Calculated properties

## Mg3Pt2Al [Fd-3m], r2SCAN-relaxed structure
PBEsol + Boltzmann transport with a constant relaxation time results
remark: the same calculation in r2SCAN missed its lab check on Hall coefficients for a constant mean free path
ordinary low-field Hall coefficient RH at 295 K (negative for electrons): -1.91 ×10⁻¹⁰ m³/C

## Li2IrIn [F-43m], r2SCAN-relaxed structure
HSE06 + Boltzmann transport with a constant relaxation time results
remark: the same calculation in r2SCAN missed its lab check on Hall coefficients for a constant mean free path; the mean Hall coefficient's sign depends on the scattering that is assumed
ordinary low-field Hall coefficient RH at 295 K (negative for electrons): 0.511 ×10⁻¹⁰ m³/C

## HP-LaPdSn, r2SCAN-relaxed structure
r²SCAN + Boltzmann transport with a constant relaxation time results
remark: this method missed its lab check on Hall coefficients for a constant mean free path; so anisotropic that a polycrystal's value can lie far from the mean
weak-field ordinary Hall coefficient at 295 K with the magnetic field along the a axis: 6.85 ×10⁻¹⁰ m³/C
ordinary Hall coefficient R0 in the low-field limit (T = 295 K, H ∥ c, negative for electrons): -24.6 ×10⁻¹⁰ m³/C
ordinary RH at 295 K (low-field limit, directional average, negative if electron-like): -3.63 ×10⁻¹⁰ m³/C

## BaPt5 [P6/mmm], r2SCAN-relaxed structure
PBEsol + Boltzmann transport with a constant relaxation time results
remark: the same calculation in r2SCAN missed its lab check on Hall coefficients for a constant mean free path; the mean Hall coefficient's sign depends on the scattering that is assumed; may not be converged
weak-field ordinary Hall coefficient at 295 K with the magnetic field along the a axis: 0.717 ×10⁻¹⁰ m³/C
ordinary Hall coefficient R0 in the low-field limit (T = 295 K, H ∥ c, negative for electrons): 3.25 ×10⁻¹⁰ m³/C
ordinary RH at 295 K (low-field limit, directional average, negative if electron-like): 1.56 ×10⁻¹⁰ m³/C

## Li4Ba3Bi4 [Immm], r2SCAN-relaxed structure, a < b < c
HSE06 + Boltzmann transport with a constant relaxation time results
remark: the same calculation in r2SCAN missed its lab check on Hall coefficients for a constant mean free path; without dispersion, so weakly bound layers or chains may lie too far apart; its Fermi surface is small, so slight doping could change this greatly; so anisotropic that a polycrystal's value can lie far from the mean; numerically unsure, as it hardly conducts in one direction
weak-field ordinary Hall coefficient at 295 K with the magnetic field along the a axis: 86.1 ×10⁻¹⁰ m³/C
normal Hall coefficient at 295 K (low field along b, negative for n-type conduction): 225 ×10⁻¹⁰ m³/C
ordinary Hall coefficient R0 in the low-field limit (T = 295 K, H ∥ c, negative for electrons): 45.6 ×10⁻¹⁰ m³/C
ordinary RH at 295 K (low-field limit, directional average, negative if electron-like): 119 ×10⁻¹⁰ m³/C

## TiRuSi [Ima2], geometry optimized at the r²SCAN level, axis convention c < a < b
r²SCAN + spin-orbit coupling + Boltzmann transport with a constant mean free path results
remark: the same calculation in r2SCAN missed its lab check; a component's sign depends on the scattering that is assumed; so anisotropic that a polycrystal's value can lie far from the mean
weak-field ordinary Hall coefficient at 295 K with the magnetic field along the a axis: 0.040 ×10⁻¹⁰ m³/C
normal Hall coefficient at 295 K (low field along b, negative for n-type conduction): 5.89 ×10⁻¹⁰ m³/C
ordinary Hall coefficient R0 in the low-field limit (T = 295 K, H ∥ c, negative for electrons): -12.0 ×10⁻¹⁰ m³/C
ordinary RH at 295 K (low-field limit, directional average, negative if electron-like): -2.01 ×10⁻¹⁰ m³/C

## ZrGeSb [P4/nmm], r2SCAN structure
LAK + Boltzmann transport with a constant relaxation time results
remark: the same calculation in r2SCAN missed its lab check on Hall coefficients for a constant mean free path; a component's sign depends on the scattering that is assumed; so anisotropic that a polycrystal's value can lie far from the mean
weak-field ordinary Hall coefficient at 295 K with the magnetic field along the a axis: -1.06 ×10⁻¹⁰ m³/C
ordinary Hall coefficient R0 in the low-field limit (T = 295 K, H ∥ c, negative for electrons): 2.68 ×10⁻¹⁰ m³/C
ordinary RH at 295 K (low-field limit, directional average, negative if electron-like): 0.186 ×10⁻¹⁰ m³/C

## A15 Zr3Au, r2SCAN-relaxed structure
PBEsol + Boltzmann transport with a constant relaxation time results
remark: the same calculation in r2SCAN missed its lab check on Hall coefficients for a constant mean free path; the mean Hall coefficient's sign depends on the scattering that is assumed
ordinary low-field Hall coefficient RH at 295 K (negative for electrons): -0.289 ×10⁻¹⁰ m³/C

## La2Te5 [Cmcm], r2SCAN structure, axes a < c < b
r²SCAN + Boltzmann transport with a constant relaxation time results
remark: this method missed its lab check on Hall coefficients for a constant mean free path; without dispersion, so weakly bound layers or chains may lie too far apart; the mean Hall coefficient's sign depends on the scattering that is assumed; may not be converged; so anisotropic that a polycrystal's value can lie far from the mean; numerically unsure, as it hardly conducts in one direction
weak-field ordinary Hall coefficient at 295 K with the magnetic field along the a axis: 1.58 ×10⁻¹⁰ m³/C
normal Hall coefficient at 295 K (low field along b, negative for n-type conduction): 0.966 ×10⁻¹⁰ m³/C
ordinary Hall coefficient R0 in the low-field limit (T = 295 K, H ∥ c, negative for electrons): -5.72 ×10⁻¹⁰ m³/C
ordinary RH at 295 K (low-field limit, directional average, negative if electron-like): -1.06 ×10⁻¹⁰ m³/C

## Ta3Be2 [P4/mbm], r2SCAN-relaxed structure
r²SCAN + Boltzmann transport with a constant mean free path results
remark: this method missed its lab check
weak-field ordinary Hall coefficient at 295 K with the magnetic field along the a axis: 0.849 ×10⁻¹⁰ m³/C
ordinary Hall coefficient R0 in the low-field limit (T = 295 K, H ∥ c, negative for electrons): 2.78 ×10⁻¹⁰ m³/C
ordinary RH at 295 K (low-field limit, directional average, negative if electron-like): 1.49 ×10⁻¹⁰ m³/C

## LiIr3 [Imm2], r2SCAN structure, axes a < c < b
r²SCAN + Boltzmann transport with a constant mean free path results
remark: this method missed its lab check
weak-field ordinary Hall coefficient at 295 K with the magnetic field along the a axis: 1.71 ×10⁻¹⁰ m³/C
normal Hall coefficient at 295 K (low field along b, negative for n-type conduction): 0.583 ×10⁻¹⁰ m³/C
ordinary Hall coefficient R0 in the low-field limit (T = 295 K, H ∥ c, negative for electrons): 1.97 ×10⁻¹⁰ m³/C
ordinary RH at 295 K (low-field limit, directional average, negative if electron-like): 1.42 ×10⁻¹⁰ m³/C

## cubic YSn3, r2SCAN-relaxed structure
HSE06 + Boltzmann transport with a constant relaxation time results
remark: the same calculation in r2SCAN missed its lab check on Hall coefficients for a constant mean free path; the mean Hall coefficient's sign depends on the scattering that is assumed
ordinary low-field Hall coefficient RH at 295 K (negative for electrons): -0.221 ×10⁻¹⁰ m³/C

## Nb2PdS6 [C2/m], r2SCAN-relaxed structure, b < c < a
LAK + Boltzmann transport with a constant mean free path results
remark: the same calculation in r2SCAN missed its lab check; without dispersion, so weakly bound layers or chains may lie too far apart; its Fermi surface is small, so slight doping could change this greatly; it has a gap, or nearly one, in some functional, so may be no metal; the mean Hall coefficient's sign depends on the scattering that is assumed; so anisotropic that a polycrystal's value can lie far from the mean; numerically unsure, as it hardly conducts in one direction
ordinary RH at 295 K (low-field limit, directional average, negative if electron-like): 145 ×10⁻¹⁰ m³/C

## Ca4Rh3H12 [Im-3m], r2SCAN structure
r²SCAN + spin-orbit coupling + Boltzmann transport with a constant relaxation time results
remark: the same calculation in r2SCAN missed its lab check on Hall coefficients for a constant mean free path; the mean Hall coefficient's sign depends on the scattering that is assumed
ordinary low-field Hall coefficient RH at 295 K (negative for electrons): 0.393 ×10⁻¹⁰ m³/C

## CsCl-type MgPd [Pm-3m], r2SCAN structure
r²SCAN + Boltzmann transport with a constant mean free path results
remark: this method missed its lab check; the lattice has imaginary phonons at 295 K in one or more functionals
ordinary low-field Hall coefficient RH at 295 K (negative for electrons): -0.570 ×10⁻¹⁰ m³/C

## Pu2C3-type yttrium sesquicarbide, r2SCAN-relaxed structure
r²SCAN + spin-orbit coupling + Boltzmann transport with a constant relaxation time results
remark: the same calculation in r2SCAN missed its lab check on Hall coefficients for a constant mean free path
ordinary low-field Hall coefficient RH at 295 K (negative for electrons): 19.0 ×10⁻¹⁰ m³/C

## La5Pb3P [P63/mcm], r2SCAN structure
LAK + Boltzmann transport with a constant mean free path results
remark: the same calculation in r2SCAN missed its lab check; its Fermi surface is small, so slight doping could change this greatly; the mean Hall coefficient's sign depends on the scattering that is assumed
weak-field ordinary Hall coefficient at 295 K with the magnetic field along the a axis: 67.1 ×10⁻¹⁰ m³/C
ordinary Hall coefficient R0 in the low-field limit (T = 295 K, H ∥ c, negative for electrons): -237 ×10⁻¹⁰ m³/C
ordinary RH at 295 K (low-field limit, directional average, negative if electron-like): -34.2 ×10⁻¹⁰ m³/C

## Heusler Pd2HfAl [Fm-3m], r2SCAN-relaxed structure
LAK + Boltzmann transport with a constant relaxation time results
remark: the same calculation in r2SCAN missed its lab check on Hall coefficients for a constant mean free path; the lattice has imaginary phonons at 295 K in one or more functionals
ordinary low-field Hall coefficient RH at 295 K (negative for electrons): 0.672 ×10⁻¹⁰ m³/C

## A15 Mo3Ga [Pm-3n], r2SCAN-relaxed structure
LAK + Boltzmann transport with a constant relaxation time results
remark: the same calculation in r2SCAN missed its lab check on Hall coefficients for a constant mean free path
ordinary low-field Hall coefficient RH at 295 K (negative for electrons): -1.27 ×10⁻¹⁰ m³/C

## Heusler Ni2HfAl [Fm-3m]
r²SCAN + Boltzmann transport with electron-phonon scattering results
remark: this method missed its lab check on Hall coefficients for a constant mean free path
ordinary low-field Hall coefficient RH at 295 K (negative for electrons): -0.319 ×10⁻¹⁰ m³/C
phonon-limited Hall mobility μH at 295 K: 0.83 cm²/(V s)

## MnP-type ZrTe [Pnma], r2SCAN structure, axes b < c < a
r²SCAN + spin-orbit coupling + Boltzmann transport with a constant mean free path results
remark: the same calculation in r2SCAN missed its lab check
weak-field ordinary Hall coefficient at 295 K with the magnetic field along the a axis: -20.1 ×10⁻¹⁰ m³/C
normal Hall coefficient at 295 K (low field along b, negative for n-type conduction): 9.44 ×10⁻¹⁰ m³/C
ordinary Hall coefficient R0 in the low-field limit (T = 295 K, H ∥ c, negative for electrons): -28.2 ×10⁻¹⁰ m³/C
ordinary RH at 295 K (low-field limit, directional average, negative if electron-like): -12.9 ×10⁻¹⁰ m³/C

## CaZn2 [Imma], r2SCAN structure, axes a < b < c
r²SCAN + Boltzmann transport with a constant mean free path results
remark: this method missed its lab check; the mean Hall coefficient's sign depends on the scattering that is assumed; the bands' parts of the mean Hall coefficient nearly cancel, so unequal scattering could change even its sign
weak-field ordinary Hall coefficient at 295 K with the magnetic field along the a axis: -1.64 ×10⁻¹⁰ m³/C
normal Hall coefficient at 295 K (low field along b, negative for n-type conduction): -1.01 ×10⁻¹⁰ m³/C
ordinary Hall coefficient R0 in the low-field limit (T = 295 K, H ∥ c, negative for electrons): 2.12 ×10⁻¹⁰ m³/C
ordinary RH at 295 K (low-field limit, directional average, negative if electron-like): -0.178 ×10⁻¹⁰ m³/C

## Ba3Ir4Ge16 [I4/mmm], r2SCAN structure
LAK + Boltzmann transport with a constant mean free path results
remark: the same calculation in r2SCAN missed its lab check; a component's sign depends on the scattering that is assumed
weak-field ordinary Hall coefficient at 295 K with the magnetic field along the a axis: 1.71 ×10⁻¹⁰ m³/C
ordinary Hall coefficient R0 in the low-field limit (T = 295 K, H ∥ c, negative for electrons): -3.52 ×10⁻¹⁰ m³/C
ordinary RH at 295 K (low-field limit, directional average, negative if electron-like): -0.032 ×10⁻¹⁰ m³/C

## Mo2BC (molybdenum borocarbide) [Cmcm], geometry optimized at the r²SCAN level, axis convention c < a < b
r²SCAN + Boltzmann transport with a constant mean free path results
remark: this method missed its lab check; the lattice has imaginary phonons at 295 K in one or more functionals; so anisotropic that a polycrystal's value can lie far from the mean
weak-field ordinary Hall coefficient at 295 K with the magnetic field along the a axis: -1.50 ×10⁻¹⁰ m³/C
normal Hall coefficient at 295 K (low field along b, negative for n-type conduction): -1.71 ×10⁻¹⁰ m³/C
ordinary Hall coefficient R0 in the low-field limit (T = 295 K, H ∥ c, negative for electrons): -2.61 ×10⁻¹⁰ m³/C
ordinary RH at 295 K (low-field limit, directional average, negative if electron-like): -1.94 ×10⁻¹⁰ m³/C